Simulation summary

r²SCAN predicts that IrZnGa2 (P4_2/mnm, tetragonal) has a net magnetization of 0.00 Bohr magnetons per atom.
vdW-DF-cx gives KGaTe2 (C2/c, monoclinic) a net magnetization of 0.00 Bohr magnetons per atom.
vdW-DF3-opt2 predicts that GaSiAsSe (P-3m1) has a net magnetization of 0.00 Bohr magnetons per atom.
r2SCAN+rVV10 gives PbSi2O6 (P4_2/mnm, tetragonal) a net magnetization of 0.00 Bohr magnetons per atom.